Simulation summary

## InGaZnO₄ in a low-density amorphous state at 5.24 g/cm³, O atom (bonded to 1 In and 2 Ga; 3.16 Å from the defect) at an O vacancy (charge +2; the missing O was bonded to 2 Ga and 1 Zn; nearest metals Ga at 2.2 Å, Zn at 2.3 Å, Ga at 2.6 Å, Zn at 3.0 Å and Ga at 3.3 Å)
LAK on r2SCAN geometries results
remark: such values missed their lab check; a learned potential made the glass; the structure isn't a minimum in HSE06; includes a lasting rearrangement of the glass
¹⁷O quadrupole coupling C_Q (eQV_zz/h): 6.03 MHz